Computed values

With r2SCAN, we obtain for the (041) surface plane of Cu1 Rb1 S4 (C2/c) a γ$_{surf}$ of 0.18 J/m^2.

With r2SCAN+rVV10, we obtain for Se1 Sn2 Te1 (R3m) a lattice contribution to the thermal conductivity along a at 300 K (Boltzmann transport, r2SCAN functional) of 1.34 W/m·K, a lattice contribution to the thermal conductivity along b at 300 K (Boltzmann transport, r2SCAN meta-GGA) of 1.34 W/m·K, a c-axis κ$_{lat}$ at 300 K from first-principles Boltzmann transport (r²SCAN) of 1.19 W/m·K, a Λ at κ$_{cum}$/κ$_{L}$ = 0.5 (r2SCAN phonon BTE, 300 K) of 3.4 nm, a κ$_{L}$ (avg., isotopically pure, 300 K, r2SCAN-BTE) of 1.29 W/m·K and a 4-phonon to total scattering rate ratio for heat-carrying modes (phonon BTE, r2SCAN, 300 K) of 21.7 %.

Calculations on CaLu3AlSiO9 (P21/c) with r2SCAN yield an atomic volume of 12.9 Å^3/atom.

With r2SCAN, we obtain for O4 Si1 Sr2 (C2/c) a magnetic moment of 0.00 Bohr magnetons per atom.

With r2SCAN, we obtain for Rb2 Re4 Ru2 Te11 (C2/c) a formation energy of -0.36 eV atom⁻¹.

With r2SCAN, we obtain for N5 Ti1 Zr4 (I4/m) a magnetic moment of 0.00 Bohr magnetons per atom.

With r2SCAN, we obtain for the (230) surface plane of La1 Sb2 Se6 Y1 (P2$_{1}$/c) (remark: perhaps lowered by a distortion) a γ$_{surf}$ of 0.39 J/m^2.

Calculations on KGaO2 (Pna21) with r2SCAN (remark: without LO-TO splitting) yield a top zone-centre optical mode of 789 cm⁻¹.

With r2SCAN, we obtain for the (100) surface plane of B2 Ni1 Ta1 (Pnma) (no spin) a γ$_{surf}$ of 3.19 J/m^2.

With r2SCAN, we obtain for C1 Si2 W2 Y1 (P4/mmm) a modulus of rigidity (G) of 101 GPa and an elastic modulus of 260 GPa.

With HSE06+D3, we obtain for Mg2As2Te2S3 (P-3m1) a computed minimum direct band gap of 1.72 eV, a density of 4.88 g/cm3 and a formation energy with respect to competing phases of 58 meV per atom.

Calculations on Tl2TaNbO6 (R3) with HSE06 yield a formation energy of -2.27 eV atom⁻¹.

Calculations on As1 Cd1 Cu1 Rb4 Sn1 (Pmma) with r2SCAN yield an atomic volume of 36.9 Å^3/atom.

Calculations on H2 Mg3 O10 S2 (P4$_{3}$2$_{1}$2) with HSE06 yield a computed minimum direct band gap of 7.84 eV.

Calculations on Bi2 Fe1 Ga1 O6 (P1) with r2SCAN+U yield a magnetic moment of 0.00 Bohr magnetons per atom.

With r2SCAN, we obtain for Ba2Be2ZrO6 (R-3m) a formation energy of -3.21 eV atom⁻¹.

Calculations on Ca1 Fe2 Na3 O12 P3 (C2/c) with HSE06, on the structure from r2SCAN+U yield an electronic dielectric constant of 2.74.

With time-dependent r2SCAN, we obtain for Al1 Li1 S4 Si1 (I-4) a main EELS peak energy (TDDFT) of 19.3 eV.

Calculations on In3 O6 Ta2 (C2/m) with r2SCAN+rVV10 yield an optical transmission window width above the lowest-energy plasmon of 0.26 eV, a hyperbolic window width ΔE of 3.00 eV, a C*$_{ab}$ of 6, a CIELAB lightness of 80, a colour coordinate a* of 2 and a CIELAB yellow-blue coordinate b* of 6.

Calculations on Ag3AuIn2Ga2Te8 (P2) with HSE06 yield a computed band gap of 0.86 eV.

Calculations on LaBiFe2O6 (R3) with r2SCAN+U yield a formation energy of -2.18 eV atom⁻¹.

Calculations on As2 Cd1 (P4$_{3}$2$_{1}$2) with r2SCAN+rVV10 yield a density of 6.19 g/cm3, a cohesive energy E$_{c}$ of 2.53 eV atom⁻¹ and an electronic density of states at the Fermi level N(E$_{F}$) of 0.036 per eV per atom. When As2 Cd1 (tetragonal, I4122) is measured, the density is 5.64 g/cm³.

Calculations on KNaSb2Se2S2 (P1) with r2SCAN+rVV10 yield a bulk elastic modulus of 18 GPa.

Calculations on cubic SrMoO$_{3}$ (Pm-3m) with r2SCAN yield a magnetic moment of 0.00 Bohr magnetons per atom.